| Formula | Symmetry | Theory | Result |
|---|---|---|---|
| Y₃NiPd intermetallic | C2/m | DFT (r2SCAN) | minimum Ni–Ni interatomic distance 2.40 Å; first-neighbor distance r(Y–Ni) 2.71 Å; minimum Pd–Pd interatomic distance 2.76 Å |
| Rb3TmY2Se6 | C2/m | r2SCAN+rVV10 | first-neighbor distance r(Tm–Se) 2.84 Å; first-neighbor distance r(Y–Se) 2.88 Å; first-neighbor distance r(Rb–Se) 3.39 Å |
| MgRh₄Zn₅ intermetallic | C2/m | DFT (r2SCAN) | first-neighbor distance r(Rh–Zn) 2.53 Å; first-neighbor distance r(Mg–Zn) 2.61 Å |
| Rb4InBr5 | I4 | r2SCAN+rVV10 | first-neighbor distance r(In–Br) 2.93 Å; first-neighbor distance r(Rb–Br) 3.40 Å |